Computed values

BaMg3Ga2Ge2O10Cl2 (C2) / derived from a search for surface states (r²SCAN) / semilocal Eg(surface)/Eg(bulk) 95 %
NiReAsO7 (P-3) / r²SCAN+U+rVV10 / formation energy -1.6 eV atom⁻¹